Simulation summary

Task: estimate the r2SCAN result for monoclinic Sc4Se4TeS (C2/m) (remark: doubtful).
Answer: static dielectric constant ε0 22.5

Q: What does PBEsol give for orthorhombic SrO2 (strontium peroxide) (Cmcm)?
A: The static dielectric constant ε0 is 7.0.